Compound	Case	Functional	Remark	Result
Pd_Ti defect 1.8 Å beneath the Si-terminated (111) surface of C54-TiSi2	axes a < b < c	rev-vdW-DF2	this method missed its lab check on pure metals; the clean surface is partly reconstructed	reaction energy ΔE for host + Pd(s) → Pd-substituted host + Ti(s) 1.22 eV; E_seg (vs. equivalent site 4.7 Å deep, negative when this site is preferred) -0.41 eV
single C dopant replacing a host atom 1.4 Å under the Mo(100) surface	C relaxes off the site	rev-vdW-DF2	this method missed its lab check on pure metals; metastable, as a structure with a displaced host atom lies lower	C-on-Mo formation energy E_form (chemical potentials: gas-phase CH4 − 2 H2 for C, elemental solid for Mo) 2.01 eV; E_seg (vs. equivalent site 4.6 Å deep, negative when this site is preferred) -1.60 eV
Ir in place of one Al atom 2.5 Å below the Al/Sc-terminated Al3Sc(111) surface	-	BEEF-vdW on rescaled rev-vdW-DF2 geometries	the same calculation in rev-vdW-DF2 missed its lab check on pure metals	reaction energy ΔE for host + Ir(s) → Ir-substituted host + Al(s) -0.84 eV; E_seg (vs. equivalent site 4.9 Å deep, negative when this site is preferred) 0.10 eV
As in place of one Al atom 2.8 Å below the Al-terminated RuAl(100) surface	-	rev-vdW-DF2	this method missed its lab check on pure metals	substitutional impurity formation energy (μ_As set by gaseous AsH3 minus 3/2 H2, μ_Al by bulk solid Al) 0.09 eV; E_seg (vs. equivalent site 5.8 Å deep, negative when this site is preferred) 0.29 eV
Co/Si-terminated CoSi2(110) with one Si atom 1.9 Å below the surface replaced by Sn	-	RPBE on rescaled rev-vdW-DF2 geometries	the same calculation in rev-vdW-DF2 missed its lab check on pure metals	formation energy of substitutional Sn on the Si site (relative to bulk solid α-Sn and Si) 1.64 eV; E_seg (vs. equivalent site 3.8 Å deep, negative when this site is preferred) -0.07 eV
(110) face of tungsten with one tantalum atom incorporated substitutionally in its first atomic layer	-	r2SCAN+rVV10 on rescaled rev-vdW-DF2 geometries	the same calculation in rev-vdW-DF2 missed its lab check on pure metals	reaction energy ΔE for host + Ta(s) → Ta-substituted host + W(s) -0.72 eV; E_seg (vs. equivalent site 4.4 Å deep, negative when this site is preferred) -0.19 eV
one iodine atom incorporated on the aluminum sublattice of NiAl at 4.2 Å below the Al/Ni-terminated (110) face	-	BEEF-vdW on rescaled rev-vdW-DF2 geometries	the same calculation in rev-vdW-DF2 missed its lab check on pure metals	substitutional formation energy E_f (μ_I from gaseous HI minus 1/2 H2, μ_Al from bulk solid Al) 4.69 eV
Ru/Si-terminated RuSi(110) (CsCl structure) with one Si atom at a depth of 2.1 Å replaced by I	-	RPBE on rescaled rev-vdW-DF2 geometries	the same calculation in rev-vdW-DF2 missed its lab check on pure metals	substitutional formation energy E_f (μ_I from gaseous HI minus 1/2 H2, μ_Si from bulk solid Si) 5.57 eV; E_seg (vs. equivalent site 4.2 Å deep, negative when this site is preferred) -0.09 eV